Relaxed structures from a DFT study of InAlP2 (P-4m2) with Mg on 6.25% of the Al sites (6.8×10²⁰ cm⁻³); ordered alloy, periodic array of neutral dopants, at the undoped r2SCAN lattice

They can include metastable forms, forms that only their symmetry keeps from distorting, and reference structures, such as a clean host or a free molecule. Many lattices were held, and may come from another functional.

A doped cell (15 Al, 16 In, 1 Mg and 32 P atoms), relaxed in r2SCAN on the undoped crystal's lattice:
64
Lattice="0 0 -11.3876 8.0328 8.0328 5.6938 8.0328 -8.0328 -5.6938" pbc="T T T"
P 7.928 -6.02 -15.582
Mg 10.041 -6.022 -14.232
P 6.034 -4.022 -12.932
P 10.04 -3.907 -12.878
In 4.025 -4.005 -11.386
In 8.042 -3.99 -11.369
In 12.04 -3.991 -11.371
P 4.121 2.013 -9.889
P 8.033 -6.021 -9.834
P 4.007 -1.996 -9.84
P 8.021 -1.985 -9.809
P 12.061 -1.987 -9.81
P 8.059 2.012 -9.832
P 12.022 2.011 -9.832
Al 6.048 2.013 -8.559
Al 14.033 2.012 -8.56
Al 6.021 -6.021 -8.546
Al 10.041 -6.022 -8.538
Al 6.005 -1.986 -8.538
Al 10.041 -2.002 -8.531
Al 14.076 -1.985 -8.538
Al 10.041 2.012 -8.53
P 6.007 -4.002 -7.267
P 10.04 -4.013 -7.243
P 2.008 -0.103 -7.187
P 6.016 0.014 -7.238
P 10.041 0.005 -7.235
P 14.066 0.014 -7.237
P 6.016 4.013 -7.238
P 10.041 4.02 -7.234
In 4.016 -4.015 -5.691
In 8.01 -4.023 -5.706
In 4.006 -0.02 -5.677
In 8.025 -0.004 -5.691
In 12.057 -0.003 -5.692
In 8.024 4.028 -5.691
P 4.028 -2.023 -4.116
P 8.043 -2.013 -4.145
P 12.038 -2.013 -4.146
P 4.016 2.011 -4.141
P 8.034 2.012 -4.147
P 12.047 2.012 -4.148
P 8.041 6.037 -4.146
Al 6.027 2.012 -2.852
Al 10.041 2.013 -2.851
Al 2.008 -2.007 -2.837
Al 6.043 -2.023 -2.845
Al 10.04 -1.982 -2.823
Al 14.038 -2.022 -2.846
Al 10.041 6.005 -2.825
P 6.042 -0.009 -1.573
P 10.041 0.03 -1.551
P 14.04 -0.008 -1.572
P 6.041 4.032 -1.573
P 2.008 0.003 -1.547
P 10.041 3.996 -1.55
In 4.04 0.015 -0.01
In 8.033 0.005 0.002
In 12.048 0.004 0.002
In 16.044 0.015 -0.011
In 4.038 4.01 -0.012
In 8.033 4.019 0.002
In 8.044 8.014 0.017
P 8.021 6.01 1.577
